Simulation summary

Calculations on Mg4Sc3Ag(110) surface (space group #123) (thickness t = 4.9 Å) with r²SCAN yield an average nearest-neighbour interatomic distance of 2.945 Å, a distance between the top and bottom atomic planes of the slab of 3.418 Å and a shortest interatomic contact of 2.796 Å.

With r²SCAN, we obtain for Rh2PdSn(100) surface (space group #139) (thickness t = 6.1 Å) an average nearest-neighbour interatomic distance of 2.684 Å, a distance between the top and bottom atomic planes of the slab of 4.335 Å and a shortest interatomic contact of 2.628 Å.

Calculations on the (100) surface of YAuBi2 (space group P4/nmm) (9.2 Å film) with GGA-PBEsol yield an average nearest-neighbour interatomic distance of 2.974 Å, a distance between the top and bottom atomic planes of the slab of 7.338 Å and a shortest interatomic contact of 2.820 Å.

Calculations on La3Zn2Al(110) surface (space group #123) (thickness t = 5.2 Å) with r²SCAN yield an average nearest-neighbour interatomic distance of 3.047 Å, a distance between the top and bottom atomic planes of the slab of 3.161 Å and a shortest interatomic contact of 3.001 Å.

With r²SCAN, we obtain for Sn3Si6C(100) surface (space group #44) (thickness t = 7.8 Å) an average nearest-neighbour interatomic distance of 2.304 Å, a distance between the top and bottom atomic planes of the slab of 8.799 Å and a shortest interatomic contact of 1.797 Å.

Calculations on Pt5In2(010) surface (space group #66) (thickness t = 12.2 Å) with r²SCAN yield an average nearest-neighbour interatomic distance of 2.669 Å, a distance between the top and bottom atomic planes of the slab of 11.20 Å and a shortest interatomic contact of 2.624 Å.

With GGA-PBEsol, we obtain for the (11-20) surface of GaAlSe3 (space group R3c) (6.4 Å film) an average nearest-neighbour interatomic distance of 2.436 Å, a distance between the top and bottom atomic planes of the slab of 5.534 Å and a shortest interatomic contact of 2.407 Å.

With r²SCAN, we obtain for Ta7Rh6(10-11) surface (space group #166) (thickness t = 13.3 Å) an average nearest-neighbour interatomic distance of 2.613 Å, a distance between the top and bottom atomic planes of the slab of 12.67 Å and a shortest interatomic contact of 2.529 Å.